Crystal & System & Method & Remark & Result \\
\hline
the aqueous equilibrium [Co(CH2N5)(H2O)5]²⁺ ⇌ [Co(CH2N5)(OH)(H2O)4]⁺ + H⁺ & ligand, in any protonation state: 5-aminotetrazolate & PBE0-D3(BJ)/SMD//B3LYP-D4 with no outer waters and a literature proton hydration energy & the same calculation in ωB97M-V/SMD missed its lab check; the method's mean absolute error on like measurements is 4.1 log units; a ligand is largely a radical, so the oxidation state is only formal; a structure keeps a stray imaginary mode & −log₁₀ Ka (T = 25 °C) 11.1 \\
H⁺ release from aqueous [Sr(C4H5O6)(H2O)7]⁺ with elimination of H2O to form dissolved [Sr(C4H4O6)(H2O)6] & ligand, in any protonation state: L-tartrate & LC-ωPBE-D3(BJ)/SMD//B3LYP-D4 with no outer waters and a literature proton hydration energy & the same calculation in ωB97M-V/SMD missed its lab check; the method's mean absolute error on like measurements is 4.1 log units & −log₁₀ Ka (T = 25 °C) 4.2 \\
dissociation of [Ca(HSO4)(H2O)7]⁺ into [Ca(SO4)(H2O)7] and H⁺ in aqueous solution & ligand, in any protonation state: sulfate & ωB97M-V/C-PCM//B3LYP-D4 with no outer waters and a literature proton hydration energy & the same calculation in ωB97M-V/SMD missed its lab check & −log₁₀ Ka (T = 25 °C) -0.2 \\
formation of the [B(C6H4O2)(OH)2]⁻ anion by H⁺ release from aqueous [B(C6H5O2)(OH)2] & ligand, in any protonation state: catecholate & PBE0-D3(BJ)/SMD//B3LYP-D4 with 12 explicit outer waters & the same calculation in ωB97M-V/SMD missed its lab check; the method's mean absolute error on like measurements is 2.2 log units & −log₁₀ Ka (T = 25 °C) 0.0 \\
formation of the [Ti(C2H3O2)2(OH)3]⁻ anion by H⁺ release from aqueous [TiO(C2H3O2)2(H2O)2] & ligand, in any protonation state: acetate & ωB97M-V/SMD//B3LYP-D4 with 12 explicit outer waters & this method missed its lab check; the method's mean absolute error on like measurements is 1.6 log units & −log₁₀ Ka (T = 25 °C) 5.2; ΔrG° at 25 °C 29.6 kJ/mol \\
proton dissociation step [Fe(C2H3N3)2(H2O)4]^3+ <=> [Fe(C2H3N3)2(OH)(H2O)3]^2+ + H^+ in water & ligand, in any protonation state: 1,2,4-triazole & PBE0-D3(BJ)/SMD//B3LYP-D4 with no outer waters and a literature proton hydration energy & the same calculation in ωB97M-V/SMD missed its lab check; the method's mean absolute error on like measurements is 4.1 log units & −log₁₀ Ka (T = 25 °C) -5.7 \\
the aqueous equilibrium [Ni(C2H3N3)2(H2O)4]²⁺ ⇌ [Ni(C2H2N3)(C2H3N3)(H2O)4]⁺ + H⁺ & ligand, in any protonation state: 1,2,4-triazole & ωB97M-V/C-PCM//B3LYP-D4 with no outer waters and a literature proton hydration energy & the same calculation in ωB97M-V/SMD missed its lab check & −log₁₀ Ka (T = 25 °C) 4.2 \\
acid–base equilibrium [Al(C2H4NO2)(H2O)4]²⁺ ⇌ H⁺ + [Al(C2H4NO2)(OH)(H2O)3]⁺ in aqueous medium & ligand, in any protonation state: glycinate & ωB97M-V/C-PCM//B3LYP-D4 with no outer waters and a literature proton hydration energy & the same calculation in ωB97M-V/SMD missed its lab check & −log₁₀ Ka (T = 25 °C) -6.0 \\
solution-phase equilibrium [Fe(C6H5O7)(H2O)3]⁻ ⇄ [Fe(C6H5O7)(OH)(H2O)2]²⁻ + H⁺ (solvent: water) & ligand, in any protonation state: citrate & ωB97M-V/SMD//B3LYP-D4 with 12 explicit outer waters & this method missed its lab check; the method's mean absolute error on like measurements is 1.6 log units & −log₁₀ Ka (T = 25 °C) 10.2; ΔrG° at 25 °C 58.0 kJ/mol \\
the aqueous equilibrium [Pt(C2H8N2)(H2O)2]²⁺ ⇌ [Pt(C2H8N2)(OH)(H2O)]⁺ + H⁺ & ligand, in any protonation state: ethylenediamine & ωB97M-V/C-PCM//B3LYP-D4 with no outer waters and a literature proton hydration energy & the same calculation in ωB97M-V/SMD missed its lab check & −log₁₀ Ka (T = 25 °C) -0.7 \\
dissociation of [Bi(C6H5O2)(H2O)6]²⁺ into [Bi(C6H4O2)(H2O)3]⁺, H⁺ and 3 H2O in water & ligand, in any protonation state: catecholate & r2SCAN-D4/SMD//B3LYP-D4 with no outer waters and a literature proton hydration energy & the same calculation in ωB97M-V/SMD missed its lab check; the method's mean absolute error on like measurements is 4.0 log units & −log₁₀ Ka (T = 25 °C) -7.4 \\
[Pb(C6H4O2)(H2O)2] = [Pb(C6H4O2)(OH)]⁻ + H2O + H⁺ in water & ligand, in any protonation state: catecholate & ωB97M-V/SMD//B3LYP-D4 with 12 explicit outer waters & this method missed its lab check; the method's mean absolute error on like measurements is 1.6 log units & −log₁₀ Ka (T = 25 °C) 10.4; ΔrG° at 25 °C 59.6 kJ/mol \\
acid–base equilibrium [Ce(C2H7O7P2)(H2O)6]²⁺ ⇌ H⁺ + [Ce(C2H6O7P2)(H2O)6]⁺ in aqueous medium & ligand, in any protonation state: 1-hydroxyethane-1,1-diphosphonate & r2SCAN-D4/SMD//B3LYP-D4 with no outer waters and a literature proton hydration energy & the same calculation in ωB97M-V/SMD missed its lab check; the method's mean absolute error on like measurements is 4.0 log units; Ce's f orbital was held fixed, which can move it by several kJ/mol & −log₁₀ Ka (T = 25 °C) -1.2 \\
dissociation of [Sn(C2H9N2)(OH)(H2O)2]²⁺ into [Sn(C2H8N2)(OH)]⁺, H⁺ and 2 H2O in water & ligand, in any protonation state: ethylenediamine & ωB97M-V/SMD//B3LYP-D4 with 12 explicit outer waters & this method missed its lab check; the method's mean absolute error on like measurements is 1.6 log units & −log₁₀ Ka (T = 25 °C) 5.2; ΔrG° at 25 °C 29.9 kJ/mol \\
the aqueous equilibrium [TeO(C6H4O2)(OH)3]⁻ ⇌ [TeO2(C6H4O2)(OH)2]²⁻ + H⁺ & ligand, in any protonation state: catecholate & ωB97M-V/SMD//B3LYP-D4 with 12 explicit outer waters plus a DLPNO-CCSD(T) correction found without them & the same calculation in ωB97M-V/SMD missed its lab check; the method's mean absolute error on like measurements is 1.9 log units & −log₁₀ Ka (T = 25 °C) 9.7 \\
dissociation of [Ca(H3SiO4)(H2O)6]⁺ into [Ca(H2SiO4)(H2O)6] and H⁺ in aqueous solution & ligand, in any protonation state: silicate & PBE0-D3(BJ)/SMD//B3LYP-D4 with no outer waters and a literature proton hydration energy & the same calculation in ωB97M-V/SMD missed its lab check; the method's mean absolute error on like measurements is 4.1 log units & −log₁₀ Ka (T = 25 °C) 15.0 \\
formation of the [Sn(C2O4)(OH)3(H2O)]⁻ anion by H⁺ release from aqueous [Sn(C2O4)(OH)2(H2O)2] & ligand, in any protonation state: oxalate & ωB97M-V/SMD//B3LYP-D4 with no outer waters and a literature proton hydration energy & this method missed its lab check; the method's mean absolute error on like measurements is 4.1 log units & −log₁₀ Ka (T = 25 °C) -2.1; ΔrG° at 25 °C -11.9 kJ/mol \\
H⁺ release from aqueous [Sn(C2H7O7P2)(H2O)4]⁺ with elimination of H2O to form dissolved [Sn(C2H6O7P2)(H2O)3] & ligand, in any protonation state: 1-hydroxyethane-1,1-diphosphonate & PBE0-D3(BJ)/SMD//B3LYP-D4 with no outer waters and a literature proton hydration energy & the same calculation in ωB97M-V/SMD missed its lab check; the method's mean absolute error on like measurements is 4.1 log units & −log₁₀ Ka (T = 25 °C) -2.8 \\
the aqueous equilibrium [Sn(C6H6O7)(H2O)] ⇌ [Sn(C6H5O7)(H2O)]⁻ + H⁺ & ligand, in any protonation state: citrate & LC-ωPBE-D3(BJ)/SMD//B3LYP-D4 with no outer waters and a literature proton hydration energy & the same calculation in ωB97M-V/SMD missed its lab check; the method's mean absolute error on like measurements is 4.1 log units & −log₁₀ Ka (T = 25 °C) 1.7 \\
formation of neutral [LaCl2(OH)(H2O)4] from [LaCl2(H2O)7]⁺ in aqueous solution with release of H⁺ and 2 H2O & - & LC-ωPBE-D3(BJ)/SMD//B3LYP-D4 with no outer waters and a literature proton hydration energy & the same calculation in ωB97M-V/SMD missed its lab check; the method's mean absolute error on like measurements is 4.1 log units & −log₁₀ Ka (T = 25 °C) 12.8 \\
the aqueous equilibrium [As(C2O4)(OH)] + H2O ⇌ [As(C2O4)(OH)2]⁻ + H⁺ & ligand, in any protonation state: oxalate & LC-ωPBE-D3(BJ)/SMD//B3LYP-D4 with no outer waters and a literature proton hydration energy & the same calculation in ωB97M-V/SMD missed its lab check; the method's mean absolute error on like measurements is 4.1 log units & −log₁₀ Ka (T = 25 °C) 4.4 \\
dissociation of [Pt(C2H4NO2)(H2O)2]⁺ into [Pt(C2H4NO2)(OH)(H2O)] and H⁺ in aqueous solution & ligand, in any protonation state: glycinate & PBE0-D3(BJ)/SMD//B3LYP-D4 with 12 explicit outer waters & the same calculation in ωB97M-V/SMD missed its lab check; the method's mean absolute error on like measurements is 2.2 log units & −log₁₀ Ka (T = 25 °C) 4.3 \\
the aqueous equilibrium [Sc(C6H6O7)(H2O)4]⁺ ⇌ [Sc(C6H5O7)(H2O)4] + H⁺ & ligand, in any protonation state: citrate & PBE0-D3(BJ)/SMD//B3LYP-D4 with 12 explicit outer waters & the same calculation in ωB97M-V/SMD missed its lab check; the method's mean absolute error on like measurements is 2.2 log units & −log₁₀ Ka (T = 25 °C) 1.2 \\
dissociation of [Au(C3H4N2)(H2O)]⁺ into [Au(C3H4N2)(OH)] and H⁺ in aqueous solution & ligand, in any protonation state: imidazole & r2SCAN-D4/SMD//B3LYP-D4 with 12 explicit outer waters & the same calculation in ωB97M-V/SMD missed its lab check; the method's mean absolute error on like measurements is 2.6 log units & −log₁₀ Ka (T = 25 °C) 2.4 \\